Simulation summary

formula & space group & functional & result \\
\hline
Ta9S & P4/mmm & r²SCAN+rVV10 & ρ 15.62 g/cm³; cohesive energy 8.01 eV/atom; DOS(E$_{F}$) 0.98 per eV per atom \\
La$_{3}$Sb$_{2}$Se$_{3}$ & P4/nmm & DFT (PBEsol) & net magnetization 0.00 μ_B/atom \\